Simulation summary

Si$_{22}$C$_{22}$O$_{33}$H$_{66}$ model of organosilicate glass (SiCOH) with a methyl-to-silicon ratio of 1, one CH4 molecule, one amorphous cell, at the diffusion path's bottleneck, nearest atom 2.01 Å from its center in the gas-free matrix, minimum penetrant–matrix distance H–H 2.11 Å; PBE0-D3(BJ) on r2SCAN+rVV10 geometries (remark: not checked against measurements; the glass is a bond-switching model; what the saddle joins is unconfirmed; a lower path may be missing; the top is approximate, as no saddle converged); overall permeation barrier along the optimal minimum-energy path (MEP) through the glass, referenced to the isolated gas species 0.06 eV; migration barrier from the lowest-energy site to the highest saddle point on the most favorable path through the glass 0.31 eV
unsupported (101) nanosheet comprising 6 cationic layers of t-HfO$_{2}$ (P42/nmc), indexed to lattice parameters 3.6, 3.6 and 5.2 Å, clean slab, each 45 Å² surface cell containing 1 O vacancy and 2 In on outermost-layer Hf sites; r2SCAN+rVV10 (remark: not checked against measurements; includes the doped film's leaving its phase); ECN_av(In) 5.6; mean In–ligand bond length 2.237 Å; average net Bader charge per In atom 1.94 e; d$_{min}$(In–In) 3.62 Å; shortest In–vacancy distance d(In–V_O) 2.40 Å; bond-vector change averaged over bonds far from the dopants 0.49 Å
S at the coincidence interface of Cu(111) with Ta-terminated trigonal Ta2N(0001), one solute atom per 0.72 nm², matched at 13:9 surface cells, rotated by 13.9°, Ta2N strained by -1.2% and -1.2%; DFT (PBEsol) (remark: the same calculation in r2SCAN missed its lab check; an idealized interface, with no sites tried inside the Ta2N; the conductor would break within itself first); Δ(2γ_int) per solute atom in the Rice-Wang model, solute on the Ta$_{2}$N fracture surface (negative = embrittling) -3.41 eV
amorphous In-Ga-Zn-O (In:Ga:Zn = 4:2:3), O atom (bonded to 1 Ga and 3 Zn at 1.82 to 2.46 Å), quenched sample no. 5, free of defects; LAK on r2SCAN geometries (remark: such values missed their lab check; a learned potential made the glass); ¹⁷O QCC (C_Q) -3.70 MHz
H-terminated Ge(100)-(2×1) (one H per dimer atom), etch step (*Ge)2(*GeH)GeH + H2O(g) + NH3(g) → (*Ge)2(*GeH)Ge(OH) + H2(g) + NH3(g) (H2O replacing H, with NH3 as the proton's relay), 1.28 nm² surface cell; transition-state theory on HSE06-D3(BJ)//r2SCAN+rVV10 (remark: r2SCAN+rVV10 missed its lab check on barriers); common logarithm of the rate coefficient in s⁻¹ for crossing the barrier from the adsorbed state at 25 °C -13.9; common logarithm of the rate coefficient in s⁻¹ for crossing the barrier from the adsorbed state at 250 °C -3.5; common logarithm of the rate coefficient in s⁻¹ for crossing the barrier from the adsorbed state at 600 °C 2.0
alpha-quartz SiO2 (space group P3221), Be on Si's site, in its lowest form at each charge; hybrid DFT (HSE06) (remark: not checked against measurements); relaxation volume in charge state -1 with the Fermi level at the valence band maximum 5.6 Å^3; relaxation volume in charge state -1 with the Fermi level at the conduction band minimum -11.2 Å^3
zincblende GaP, $\mathrm{H_{i}}$-$\mathrm{Zn_{Ga}}$ complex, charge 0, C3v symmetry, local vibrational mode: the highest of 4, mainly a stretch of P-H; HSE06 at r2SCAN's lattice; harmonic frequency calculated in the 64-atom host supercell with one k-point 2532 cm⁻¹
bare Cu(111) substrate, ordered monolayer of the carboxylic acid C12H22O2 (R-COOH → RCOO* + ½ H2, R = undec-10-enyl), 4.55 × 10¹⁴ molecules/cm², 1 per cell; BEEF-vdW on rev-vdW-DF2 geometries (remark: not checked against measurements); per-molecule reaction energy ΔE$_{r}$ (from the uncoated surface and gaseous reactant, ΔE$_{r}$ < 0 favorable) -1.10 eV; φ (uncoated substrate) 4.98 eV